DFT results

* amorphous InGaZnO4 of low density (5.53 g/cm³), O atom (bonded to 1 In, 1 Ga and 1 Zn; 2.67 Å from the defect) at an O vacancy (charge +2; the missing O was bonded to 1 In and 2 Ga; nearest metals In at 2.1 Å, Ga at 2.6 Å, Ga at 2.6 Å, In at 3.3 Å and Zn at 3.4 Å): HSE06 on r²SCAN geometries (remark: such values missed their lab check; a learned potential made the glass) oxygen-17 quadrupolar coupling C_Q 5.34 MHz
* amorphous HfO2 film surface with an areal OH density of 6.7/nm², trichloro(cyclopentadienyl)hafnium adsorbed on a full inhibitor layer of (dimethylamino)trimethylsilane (bound by SiMe3(NMe2) + H* → SiC3H9* + C2H7N; 2.5 per nm²), 1.19 nm² periodic slab model: rev-vdW-DF2//r²SCAN+rVV10 (remark: not checked against measurements; one patch of a glass that a learned potential made) adsorption energy of the intact molecule, negative when bound -0.63 eV